When Li2PbMgO4 (I-4m2) is calculated with r2SCAN, the conduction-band effective mass parallel to the ab plane is 0.50 m_e and the electron mass parallel to the c-axis is 0.64 m_e.
When Sn₄RuNiCa₂ (Amm2, No. 38) is calculated with r2SCAN, the magnitude of e²qQ/h at the Ru site is 43.6 MHz and the highest NQR transition frequency for Ru is 11.7 MHz.